First-principles data

BaHgO2 (P-31m)
functional: r2SCAN
density: 7.16 g/cm³
energy above competing phases: 61 meV/atom
cohesive energy: 3.76 eV/atom

tetragonal Mn3Ge (I4/mmm)
functional: r2SCAN
density: 7.68 g/cm³
energy above competing phases: -9 meV/atom
cohesive energy: 3.55 eV/atom
states at Fermi level: 0.48 per eV per atom

RbBaHfTaO6 (F-43m)
functional: r2SCAN
density: 8.11 g/cm³
energy above competing phases: 11 meV/atom
cohesive energy: 6.68 eV/atom

LiBaInSb2 (I-4m2)
functional: r2SCAN
density: 5.51 g/cm³
energy above competing phases: -27 meV/atom
cohesive energy: 3.06 eV/atom

BaCu4AlGe3 (Cmcm)
functional: r2SCAN
density: 6.72 g/cm³
cohesive energy: 3.88 eV/atom
states at Fermi level: 0.322 per eV per atom

Au2Al2Sn (P63/mmc)
functional: r2SCAN
density: 9.45 g/cm³
energy above competing phases: 9 meV/atom
cohesive energy: 3.79 eV/atom
states at Fermi level: 0.25 per eV per atom

copper(I) tetraiodomercurate(II) (I-4)
functional: r2SCAN
density: 5.89 g/cm³
energy above competing phases: -6 meV/atom
cohesive energy: 2.17 eV/atom
lab value: Cu2HgI4 (α (high-temperature, disordered sphalerite-like), F-43m): density = 6.009 g/cm³

BaIn4Sb4 (P-3m1)
functional: PBE
density: 5.44 g/cm³
energy above competing phases: 16 meV/atom
cohesive energy: 2.76 eV/atom
states at Fermi level: 0.009 per eV per atom

SrCdIn (P63/mmc)
functional: r2SCAN
density: 5.89 g/cm³
cohesive energy: 2.25 eV/atom
states at Fermi level: 0.41 per eV per atom

BaSrPdO3 (Imm2)
functional: r2SCAN
density: 6.44 g/cm³
energy above competing phases: 15 meV/atom
cohesive energy: 4.97 eV/atom

SrCaFe2O5 (P4/mmm)
functional: r2SCAN
density: 4.73 g/cm³
cohesive energy: 5.34 eV/atom

Cs2Rh2Sn3O10 (C2/m)
functional: r2SCAN
density: 6.86 g/cm³
cohesive energy: 4.53 eV/atom

Ba4CaTl2Sb (I4/mcm)
functional: r2SCAN+rVV10
density: 5.82 g/cm³
cohesive energy: 3.02 eV/atom
states at Fermi level: 0.266 per eV per atom

Sc5Mg3Rh2Cd2 (F-43m)
functional: PBEsol
density: 4.86 g/cm³
states at Fermi level: 0.78 per eV per atom

Rb3SbSe4 (I-43m)
functional: r2SCAN+rVV10
density: 4.15 g/cm³
energy above competing phases: 11 meV/atom
cohesive energy: 3.03 eV/atom

LaScSe3 (Cmcm)
functional: r2SCAN
density: 5.52 g/cm³
energy above competing phases: -6 meV/atom
cohesive energy: 5.28 eV/atom

WIr (P4/mmm)
functional: PBE
density: 20.61 g/cm³
cohesive energy: 8.16 eV/atom
states at Fermi level: 0.44 per eV per atom

K2Cd2O3 (P2_1/c)
functional: r2SCAN
density: 4.58 g/cm³
energy above competing phases: 0 meV/atom
cohesive energy: 3.05 eV/atom

CsPbO(CO3) (P-6)
functional: r2SCAN
density: 5.74 g/cm³
energy above competing phases: 65 meV/atom
cohesive energy: 4.70 eV/atom

KGdTe4 (P4/nbm)
functional: r2SCAN
density: 5.62 g/cm³
energy above competing phases: 1 meV/atom
cohesive energy: 3.42 eV/atom

K2LaCuNbO7 (I4mm)
functional: r2SCAN
density: 4.88 g/cm³
energy above competing phases: 91 meV/atom
cohesive energy: 5.24 eV/atom
states at Fermi level: 0.23 per eV per atom

LiMnVCl6 (Pnn2)
functional: r2SCAN+U
density: 2.82 g/cm³
energy above competing phases: 29 meV/atom

CsLa2F7 (C2/c)
functional: PBE
density: 4.87 g/cm³
cohesive energy: 5.56 eV/atom

cobalt diphosphide (P2_1/c)
functional: PBE
density: 5.11 g/cm³
energy above competing phases: -12 meV/atom
cohesive energy: 4.56 eV/atom
lab value: density = 5.08 g/cm³ (monoclinic, 300 K)